First-principles data

harmonic transition-state theory on r²SCAN+rVV10//rev-vdW-DF2 gives the reaction Co(tmeda)Cl2* → Co(tmeda)Cl* + Cl* on Co/Si-terminated CoSi(100) precovered with 3.8 I per nm² (1.56 nm² cell, tmeda: tetramethylethylenediamine) (remark: the same calculation in rev-vdW-DF2 missed its lab check on clean surfaces' barriers; the energy of spin polarization is rev-vdW-DF2's; the search may have missed a lower arrangement of the layer; the slab's lower magnetic state isn't used; may be too fast, as any rise to the separated fragments isn't counted; may be off by tenths of an eV, from the treatment of spin) a log10 of the forward rate constant in s⁻¹ (200 °C) of 6.6, a log10 of the forward rate constant in s⁻¹ (300 °C) of 7.5 and a log10 of the forward rate constant in s⁻¹ (400 °C) of 8.2.